DFT results

LDA run on Mg/Ge co-substituted wurtzite GaN with cation-site fractions of 16.7% Mg and 16.7% Ge, σ = 0, single SQS configuration, Ga32Mg8Ge8N48 (remark: the same calculation in r2SCAN+rVV10 missed its lab check) finished: basal-plane high-frequency permittivity ε_∞,11, 3 ∥ c = 5.61, ion-clamped dielectric constant parallel to c = 5.80
r²SCAN run on Zn/Si co-substituted wurtzite AlN with cation-site fractions of 8.33% Zn and 8.33% Si, (0001) epitaxial film, +1% biaxial strain, alloy modeled by one Al40Zn4Si4N48 SQS (remark: the same calculation in r2SCAN+rVV10 missed its lab check) finished: basal-plane high-frequency permittivity ε_∞,11, 3 ∥ c = 4.34, ion-clamped dielectric constant parallel to c = 4.53
LDA run on wurtzite Al0.67Sc0.33N with 2.08% Mg on the cation sublattice and 2.08% O on the anion sublattice, σ = 0, single SQS configuration, Al31Sc16MgN47O (remark: the same calculation in r2SCAN+rVV10 missed its lab check) finished: basal-plane high-frequency permittivity ε_∞,11, 3 ∥ c = 5.33, ion-clamped dielectric constant parallel to c = 5.62
LDA run on wurtzite AlN doped with Y (16.7% of all cation sites), with the dopants filling adjacent c-planes in sequence, fully relaxed Al40Y8N48 supercell (remark: the same calculation in r2SCAN+rVV10 missed its lab check) finished: basal-plane high-frequency permittivity ε_∞,11, 3 ∥ c = 5.33, ion-clamped dielectric constant parallel to c = 5.16
PBEsol run on Mg/Zr co-substituted wurtzite AlN with cation-site fractions of 16.7% Mg and 16.7% Zr, (0001) epitaxial film, -3% biaxial strain, alloy modeled by one Al32Mg8Zr8N48 SQS (remark: the same calculation in r2SCAN+rVV10 missed its lab check) finished: basal-plane high-frequency permittivity ε_∞,11, 3 ∥ c = 5.41, ion-clamped dielectric constant parallel to c = 5.66
HSE06 run on wurtzite ZnO with Mg on 75% of the cation sites, stress-free, one quasi-random Mg36Zn12O48 cell (remark: the same calculation in r2SCAN+rVV10 missed its lab check) finished: basal-plane high-frequency permittivity ε_∞,11, 3 ∥ c = 2.93, ion-clamped dielectric constant parallel to c = 3.00
r2SCAN+rVV10 run on Zn/Ta co-substituted wurtzite GaN with cation-site fractions of 8.33% Zn and 4.17% Ta, σ = 0, single SQS configuration, Ga42Zn4Ta2N48 (remark: this method missed its lab check) finished: basal-plane high-frequency permittivity ε_∞,11, 3 ∥ c = 5.60, ion-clamped dielectric constant parallel to c = 5.77
LDA run on w-Al0.67Sc0.33N:Y with Y at 16.7% of cation sites, (0001) epitaxial film, -2% biaxial strain, alloy modeled by one Al24Sc16Y8N48 SQS (remark: the same calculation in r2SCAN+rVV10 missed its lab check) finished: basal-plane high-frequency permittivity ε_∞,11, 3 ∥ c = 5.87, ion-clamped dielectric constant parallel to c = 6.07
r2SCAN+rVV10 run on w-AlN:La with La at 8.33% of cation sites, (0001) epitaxial film, +3% biaxial strain, alloy modeled by one Al44La4N48 SQS (remark: this method missed its lab check) finished: basal-plane high-frequency permittivity ε_∞,11, 3 ∥ c = 4.74, ion-clamped dielectric constant parallel to c = 4.84
LDA run on Al0.75Sc0.25N (wurtzite), Hf content 6.25% of cation sites, compensating cation vacancies 2.08% of cation sites, σ = 0, single SQS configuration, Al32Sc12Hf3N48 (remark: the same calculation in r2SCAN+rVV10 missed its lab check) finished: basal-plane high-frequency permittivity ε_∞,11, 3 ∥ c = 5.38, ion-clamped dielectric constant parallel to c = 5.76
PBEsol run on wurtzite AlN with Lu on 8.33% of the cation sites, (0001) film at +1% biaxial strain, one quasi-random Al44Lu4N48 cell (remark: the same calculation in r2SCAN+rVV10 missed its lab check) finished: basal-plane high-frequency permittivity ε_∞,11, 3 ∥ c = 4.82, ion-clamped dielectric constant parallel to c = 5.04
HSE06 run on oxygen-doped wurtzite Ga0.75Sc0.25N (6.25% of the anion sites) with 2.08% compensating cation vacancies, σ = 0, single SQS configuration, Ga35Sc12N45O3 (remark: the same calculation in r2SCAN+rVV10 missed its lab check) finished: basal-plane high-frequency permittivity ε_∞,11, 3 ∥ c = 5.16, ion-clamped dielectric constant parallel to c = 5.27